{"formula": "monoclinic ZrO₂", "case": "point defect Au_Zr, charge +2, spin 1/2, about C1 symmetry, nucleus: O with 1 Au at 2.01 Å and 2 Zr at 2.18 to 2.26 Å, 2.64 Å from the atom with the most spin", "xc": "HSE06 hybrid DFT", "¹⁷O isotropic hyperfine coupling constant [MHz]": -6.06, "¹⁷O anisotropic HFCC A_aniso (A∥ = A_iso + 2A_aniso) [MHz]": -6.62, "¹⁷O quadrupolar coupling constant CQ [MHz]": -11.1, "asymmetry parameter of the electric-field-gradient (EFG) tensor": 0.36, "site spin magnetisation (Voronoi-cell integration) [electrons]": 0.037, "PAW-sphere s spin population of the atom [electrons]": 0.001}